Computed values

1. GaSiCN [P3m1, #156]: PBEsol ΔH$_f$ -0.47 eV/atom
2. YZr$_3$Al$_8$ [P3m1, #156]: HSE06 ΔH$_f$ -0.59 eV/atom
3. BePbSb$_2$ [I$\bar{4}$2d, #122], biaxially strained by +2% in the (100) plane: r2SCAN+D3(BJ) average DOS within approximately ±0.2 eV of the Fermi level 0.102 states/eV per atom, energy difference ΔE with respect to the unstrained lattice 5.064 meV/atom, average in-plane stress (tensile positive) 1.386 GPa
4. NiIr$_7$ [Fm$\bar{3}$m, #225]: PBEsol bulk modulus K 361 GPa
5. ordered Zr$_3$Sn$_{0.5}$Si$_{0.5}$ [Pm$\bar{3}$, #200]: HSE06 polycrystalline longitudinal elastic wave velocity v$_l$ 4.927 km s⁻¹, speed of sound (shear waves, polycrystal) 2.536 km s⁻¹, θ$_D$ from the mean sound velocity 305.9 K
6. LaLu$_2$Cu [P4mm, #99]: SevenNet-l3i5 (machine-learned potential) mean atomic volume 27.0 Å³/atom
7. HfIrCu [Cmcm], -1.5% biaxial strain in the (010) plane: PET-MAD-S 1.6 (machine-learned potential) energy difference ΔE with respect to the unstrained lattice 6.584 meV/atom, average in-plane stress (tensile positive) -4.308 GPa
8. Ba$_2$AlBiO$_6$ [Fm$\bar{3}$m, #225]: PBEsol G$_H$ 91.13 GPa, polycrystalline Young's modulus (Hill) 224.9 GPa, Hill-averaged Poisson ratio 0.234, polycrystalline longitudinal elastic wave velocity v$_l$ 5.890 km s⁻¹, speed of sound (shear waves, polycrystal) 3.470 km s⁻¹, θ$_D$ from the mean sound velocity 483.1 K
9. LiHF [C2/m, #12]: PBEsol+D4 static dielectric constant 4.8
10. Ga$_3$AlN$_2$As$_2$ [Cm, #8]: PBEsol (remark: without LO-TO splitting) ω$_{max}$(Γ) 549 cm⁻¹
11. Zn2Sn2Bi3As [C2]: PBEsol softest optical mode frequency at q = 0 (negative if unstable) 30.28 cm⁻¹
12. LiHfIrSn [F-43m]: PBEsol conduction-band effective mass 6.33 m₀
13. Ge$_5$C$_3$ [P$\bar{4}$m2, #115]: r²SCAN mean atomic volume 15.0 Å³/atom
14. CuAl3As2Se2 [P-4m2]: PBEsol mean atomic volume 22.1 Å³/atom
15. V5Ru [Cmmm]: MACE-MPA-0 (machine-learned potential) softest optical mode frequency at q = 0 (negative if unstable) 186.2 cm⁻¹
16. GaAlNAs [Pmn2$_1$, #31]: LAK (remark: doubtful: it includes the strain energy of another functional's geometry) ΔH$_f$ -0.60 eV/atom
17. TiAu$_3$In$_2$ [P4/mmm, #123]: HSE12s theoretical energy band gap 0.00 eV
18. Ga$_4$As$_3$Bi [Amm2, #38]: PBEsol ΔH$_f$ -0.17 eV/atom
19. MgHg$_4$S$_4$Se [R3m, #160], +1.6% equibiaxial strain in (0001), other strain components zero: PBEsol+D3(BJ) energy difference ΔE with respect to the unstrained lattice 5.605 meV/atom, average in-plane stress (tensile positive) 2.181 GPa
20. MgRhZn [P-62m]: HSE06 average DOS within approximately ±0.2 eV of the Fermi level 0.276 states/eV per atom
21. SrCaNI [P$\bar{6}$m2, #187]: PBEsol theoretical min. direct gap 2.156 eV
22. W$_2$RhCu [I4/mmm, #139]: HSE06 ΔH$_f$ 0.24 eV/atom
23. CdSn2I6 [C2/m], +0.5% uniaxial strain along [100]: r2SCAN+rVV10 mean atomic volume 39.4 Å³/atom
24. TaAu [P4/nmm, #129], -2.4% [100] uniaxial strain: PET-OMAD-S (machine-learned potential) mean atomic volume 17.0 Å³/atom